amorphous oxide with a metal composition of In:Ga:Zn = 1:1:2, Zn atom (bonded to 4 O; 2.32 Å from the defect) at interstitial H (charge -1; as a hydroxyl; nearest metals Zn at 2.3 Å, Zn at 2.5 Å, Zn at 2.6 Å, In at 2.9 Å and Zn at 2.9 Å) / r²SCAN (remark: such values missed their lab check; a learned potential made the glass; it may ionize in a larger cell; metals trap two of the electrons, and in HSE06 such forms are almost never as stable as charge +1; includes a lasting rearrangement of the glass) / zinc-67 quadrupolar coupling C_Q: -23.3 MHz / EFG asymmetry parameter η: 0.77
Sn substituting for Zn, with H added, near the a-Al2O3/a-InGaZn4O7 interface, 0.3 Å into the amorphous InGaZn4O7 from interface 1 / r²SCAN (remark: one site in one model; not checked against measurements) / binding energy (positive if bound) relative to interstitial H 6.9 Å into the amorphous InGaZn4O7, Fermi level at the CBM of amorphous InGaZn4O7: -0.14 eV
amorphous SiO2 with 4.1 OH per nm², C atom (in C2F3O2; bonded to 3 F and C) of the adsorbed product of the step OH* + CF3COOH → O2CCF3* + H2O, coverage 0.69 per nm² / PBEsol ΔSCF on r²SCAN+rVV10 geometries (remark: not checked against measurements; one small patch, and a learned potential made the glass; the surface is metastable, as it has a lower form; the product may have lower forms) / ΔBE(C 1s) vs. C bonded to 3 F and C in CF3COOH(g): -0.70 eV
interstitial O in amorphous In-Ga-Zn oxide (In:Ga:Zn = 4:1:1), at a site where it rests at charge 0 as a peroxide ion, with O bonded to In at 2.10 Å, In at 2.37 Å, and O bonded to In at 2.23 Å, In at 2.28 Å / HSE (remark: a learned potential made the glass; not checked against measurements, and a related check on crystals missed; a single hole may be bound too weakly; one site in one model; a lower form of another sort isn't counted) / Ec − ε(1-/0): 0.37 eV / Ec − ε(2-/1-): 1.48 eV / ε(1-/0) − Ev: 1.93 eV / ε(2-/1-) − Ev: 0.82 eV
monoclinic hafnium oxide, Ir interstitial defect, net spin 1 μB at charge 0 and 0 μB at charge -1, in a metastable form at charge -1 / HISS (remark: one charge is never the lowest (negative U); this method missed its lab check) / ε(1-/0) − Ev: 4.80 eV / Ec − ε(1-/0): 1.78 eV
one V adatom on freestanding monolayer h-BN with a ring vacancy of six atoms whose 6 edge atoms each bear one H, at the transition state for passing through / r²SCAN+rVV10 / distance from the sheet's mid-plane: 0.47 Å / Bader charge of V: 0.51 e / Hirshfeld atomic spin moment, V: 3.93 μB / net spin magnetization: 5 μB / shortest V-H distance: 1.90 Å / shortest V-B distance: 2.33 Å
gas-phase dissociative ionization e⁻ + SiH(NHMe) → SiH⁺ + NHMe + 2 e⁻ / B2GP-PLYP-D3(BJ)//ωB97X-D3(BJ) (remark: not checked against measurements) / thermodynamic energy threshold E_thr at 0 K: 12.15 eV
dissociation step *CH3C(CH)NCHCHNC(CH)CH3 → *CH3C(CH)NCHCHN + *CH3CCH on the (110) facet of NiAl terminated by both Al and Ni / harmonic transition-state theory on optB88-vdW//rev-vdW-DF2 (remark: the same calculation in rev-vdW-DF2 missed its lab check on barriers) / log10(k1/s⁻¹), forward step, T = 200 °C: -1.5 / log10(k1/s⁻¹), forward step, T = 300 °C: 1.0 / log10(k1/s⁻¹), forward step, T = 400 °C: 2.8 / log10 of the reverse rate constant in s⁻¹ at 300 °C, per site at unit coverages: -2.1
gas-phase dissociative ionization e⁻ + Mg(NH2)(OtBu) → Mg(NH2)⁺ + OtBu + 2 e⁻ / B2GP-PLYP-D3(BJ)//ωB97X-D3(BJ) (remark: not checked against measurements) / thermodynamic energy threshold E_thr at 0 K: 11.36 eV
ZnInGaO4 (space group R3m), Mg on In's site, ordered model, charge +1, no free-carrier scattering, 1e20 defects/cm³ / HSE06 (partly with r²SCAN force constants) + T-matrix and Boltzmann transport (remark: the same calculation in r2SCAN missed its lab check on dopants that give free carriers; the defect's scattering is probably a little low; the real, disordered material conducts heat much less well) / average inverse phonon lifetime due to defects at 0.5 THz: 0.065 ns⁻¹ / average inverse phonon lifetime due to defects at 1 THz: 1.0 ns⁻¹ / average inverse phonon lifetime due to defects at 1.5 THz: 6.1 ns⁻¹ / average inverse phonon lifetime due to defects at 2 THz: 17 ns⁻¹ / average inverse phonon lifetime due to defects at 3 THz: 63 ns⁻¹ / average inverse phonon lifetime due to defects at 4 THz: 97 ns⁻¹
the gas-phase dissociative electron attachment e⁻ + SbF3 → SbF2⁻ + F / ωB97M-V//ωB97X-D3(BJ) (remark: not checked against measurements) / thermodynamic energy threshold E_thr at 0 K: 3.52 eV
freestanding ZrO2 membrane with (001) faces and 6 cation layers, derived from the polar oIII polymorph (Pca2_1), polar axis c, at -3% biaxial strain, with 1 × (OH⁻ added on the positive face and H⁺ added on the negative face) per 25 Å² cell / r²SCAN+rVV10 (remark: not checked against measurements) / effective coordination number (ECoN) of cation layer 1 from the positive polar face: 5.6 / effective coordination number (ECoN) of cation layer 2 from the positive polar face: 6.7 / effective coordination number (ECoN) of cation layer 3 from the positive polar face: 6.7 / effective coordination number (ECoN) of cation layer 4 from the positive polar face: 6.8 / effective coordination number (ECoN) of cation layer 5 from the positive polar face: 6.6 / effective coordination number (ECoN) of cation layer 6 from the positive polar face: 5.8
rutile tin dioxide, substitutional C impurity at the O site, charge -1, spin 1/2, about C2v symmetry / DD-PBE0 on HSE06 geometries / net unpaired spin on all carbon atoms combined: 0.88 electrons / net unpaired spin on all oxygen atoms combined: 0.11 electrons / net unpaired spin on all tin atoms combined: 0.01 electrons
reaction SnCl(NH2)2(g) + e⁻ → Sn(NH2)2⁺(g) + Cl(g) + 2e⁻ / r²SCAN-D4//ωB97X-D3(BJ) (remark: not checked against measurements) / thermodynamic energy threshold E_thr at 0 K: 10.59 eV
gallium nitride (space group P63mc, #186), (0001) intrinsic stacking fault with ...ABABCACA... stacking, under 2% tensile biaxial strain in the plane / HSE06 on r²SCAN geometries / fault-induced potential step ΔV (electron potential energy), crossing towards the cation face: -0.272 eV
aqueous half-reaction [IrCl4(H2O)2] + e⁻ ⇌ [IrCl4(H2O)2]⁻ / r²SCAN-D4/SMD//B3LYP-D4 with no outer waters and a literature proton hydration energy (remark: the same calculation in ωB97M-V/SMD missed its lab check; the method's mean absolute error on like measurements is 0.26 V) / E° vs SHE: 0.98 V
a-TiO2 with a surface OH coverage of 4.1 per nm², reaction O-H* + Ru(EtCp)2 → O-Ru(EtCp)* + EtCpH (Ru(EtCp)2 = bis(ethylcyclopentadienyl)ruthenium) at a full inhibitor layer of acetylacetone (enol) (bound by Hacac + OH* → C5H7O2* + H2O; 2.0 per nm²), less one molecule per cell,, 1.46 nm² cell, gas at 10 Pa / transition-state theory on r²SCAN+rVV10 (remark: not checked against measurements; one patch of a glass that a learned potential made; with estimated vibrations) / activation energy of the reaction from the adsorbed state, from the local Arrhenius slope at 250 °C: 2.41 eV / base-10 logarithm of the Arrhenius A factor for reaction from the adsorbed precursor state in s⁻¹ at 250 °C: 12.7 / log10 of the first-order rate constant for reaction of the adsorbed species, in s⁻¹, at 250 °C: -10.5 / log10 of the reverse rate constant in s⁻¹ at 250 °C: 1.9 / kB T² d ln k_des/dT for the gaseous product at 250 °C: 0.90 eV / log10(A_des / s⁻¹) for the gaseous product at 250 °C: 18.3
amorphous oxide with a metal composition of In:Ga:Zn = 3:1:1, In atom (neighbours O at 2.05, 2.12, 2.18 and 2.19 Å; H at 1.72 Å; nearest metal In at 3.02 Å; 1.72 Å from the defect) at an O vacancy holding one H (charge 0; as H on metal; the missing O was bonded to 3 In and 1 Ga; nearest metals Ga at 1.6 Å, In at 2.3 Å, In at 2.5 Å, In at 3.6 Å and Ga at 3.8 Å) / r²SCAN (remark: a learned potential made the glass; it may ionize in a larger cell; this form is never the stable one in HSE06) / s-like net spin within the atom's PAW radius: -0.004 electrons / α minus β p-electron population in the atom's PAW sphere: 0.002 electrons / on-site d spin population (PAW sphere): 0.008 electrons
Mg atom dissolved interstitially in amorphous Si3N4, charge 0, mean over cells' lowest sites / r²SCAN (remark: not checked against measurements; a learned potential made the glass; the guest binds to a flaw of the glass in some cells) / solution energy referenced to bulk Mg: -1.16 eV / dissolution energy with respect to a free Mg atom: -2.87 eV
single gas-phase pair of neutral Cl and Mo atoms, lowest electronic state found, positive if the Mo end is positive / scalar-relativistic r²SCAN / dipole at 2 Å internuclear separation: 2.44 D
reaction HO2(g) + e⁻ → OH⁺(g) + O(g) + 2e⁻, parent molecule: hydroperoxyl radical / PBE0-D3(BJ)//ωB97X-D3(BJ) (remark: not checked against measurements) / thermodynamic energy threshold E_thr at 0 K: 15.84 eV
gaseous ZnCl2(thf)⁻, doublet, anion of: dichloro(tetrahydrofuran)zinc / ωB97X-D3(BJ) / Hirshfeld charge q(Zn): 0.06 e / Hirshfeld (stockholder) charge of each Cl atom: -0.48 e / Hirshfeld charge on the tetrahydrofuran ligand: -0.12 e / Hirshfeld spin population on the Zn atom: 0.78 / spin population (Hirshfeld) of each chlorine atom: 0.08 / Hirshfeld spin population on the tetrahydrofuran ligand: 0.05
amorphous Ga-Zn oxide (Ga:Zn = 5:1), Ga atom (bonded to 4 O at 1.85 to 1.97 Å) (the lower in coupling of 2 such), defect-free, quenched sample 2 / HSE06 on r²SCAN geometries (remark: such values missed their lab check; a learned potential made the glass) / ⁷¹Ga quadrupole coupling constant (C_Q): -24.9 MHz
CaPt5 (space group P6/mmm), r2SCAN structure / r²SCAN / resistivity–mean free path product for transport along a, constant-λ approximation: 14.4 ×10⁻¹⁶ Ω m² / ρλ along the c axis at constant λ: 8.52 ×10⁻¹⁶ Ω m² / resistivity scaling figure of merit ρλ (constant-λ approximation, from orientation-averaged σ): 11.7 ×10⁻¹⁶ Ω m²
Ga-Zn-O in the amorphous phase (Ga:Zn at. ratio 2:1), O atom (bonded to 3 Ga; 3.86 Å from the defect) at interstitial H (charge +1; as a hydroxyl; nearest metals Ga at 2.4 Å, Zn at 2.5 Å, Zn at 2.5 Å, Ga at 2.7 Å and Ga at 2.8 Å) / HSE06 on r²SCAN geometries (remark: such values missed their lab check; a learned potential made the glass) / electric quadrupole coupling constant C_Q of the O-17 nucleus: 5.58 MHz
tetragonal (P42/nmc) HfO2 with Y on 12.5% of the cation sites and compensating vacancies on 3.12% of the O sites, clamped to the polar phase's (001) plane at 0% biaxial strain, in its own lowest orientation, one quasi-random Hf28Y4O62 cell / GGA-PBEsol (remark: the same calculation in r2SCAN+rVV10 missed its lab check; the tetragonal cell is distorted, and is tetragonal only on average) / mean static k value at fixed strain: 31.2 / static ε^S33 in the film frame, with the fourfold axis in the film plane: 38.3 / smallest principal static relative permittivity, strain-clamped: 21.4 / intermediate principal static dielectric constant at constant strain: 33.2 / maximum principal value of the clamped static dielectric tensor (constant strain): 39.1
amorphous oxide with a metal composition of In:Ga:Zn = 1:3:6, O atom (bonded to 1 In and 2 Zn; 3.28 Å from the defect) at an O vacancy holding one H (charge +1; as H on metal; the missing O was bonded to 1 In, 2 Ga and 1 Zn; nearest metals Ga at 1.8 Å, Zn at 1.9 Å, In at 2.6 Å, Ga at 2.9 Å and Ga at 3.3 Å) / HSE06 on r²SCAN geometries (remark: such values missed their lab check; a learned potential made the glass; includes a lasting rearrangement of the glass; the sign means little, as η is near 1) / electric quadrupole coupling constant C_Q of the O-17 nucleus: -4.65 MHz
substitutional Ru at a lattice site 1.7 Å below the ferromagnetic Ni(100) surface / rev-vdW-DF2 / h_Ru above the clean-surface top atomic plane: -1.62 Å / off-site displacement of Ru: 0.07 Å / d_min(Ru–Ni): 2.45 Å / Bader charge on Ru: -0.02 e / change in the slab's magnetic moment: -0.4 μB / maximum host-atom displacement Δr_max: 0.08 Å
gaseous Si(CH3)2(N(CH3)2)(N(CH2)(CH3)) / ωB97M-V//ωB97X-D3(BJ) / ground-state spin multiplicity (2S+1): 2
gaseous LaCl2Br, name: bromodichlorolanthanum / ωB97X-D3(BJ) / Hirshfeld charge q(La): 0.94 e / Hirshfeld (stockholder) charge of each Cl atom: -0.32 e / Hirshfeld charge q(Br): -0.30 e
the aqueous cleavage of the Si-O bond of Si(OH)2F-OSi(OH)3 (a cluster model of SiO2) by OH⁻, 2 further explicit waters, etchant at 1 mol/L, associative path / r²SCAN-D4/SMD//B3LYP-D4 (remark: this method missed its lab check; the change with temperature is unreliable) / base-10 logarithm of the per-bond Eyring rate in s⁻¹ at 80 °C and an etchant concentration of 1 mol L⁻¹: 7.2
gaseous (di-sec-butylamino)silane (SiH3(NsBu2)), C atom (bonded to 3 H and C; C-C 1.53 Å; one of 2 alike), isolated molecule / HSE06 ΔSCF on r²SCAN+rVV10 geometries / C 1s BE (vs. E_vac, one-point calibration to experiment): 290.12 eV / C 1s binding energy shift relative to C bonded to 4 H in gas-phase CH4: -0.72 eV